Formula	System	Theory	Remark	¹¹⁵In quadrupolar coupling constant C_Q [MHz]
a-InGaZnO$_4$ at a low density of 4.75 g/cm³	In atom (bonded to 5 O at 2.04 to 2.61 Å), defect-free, quenched sample 4	HSE06 on r²SCAN geometries	such values missed their lab check, which had only other elements; a learned potential made the glass	-242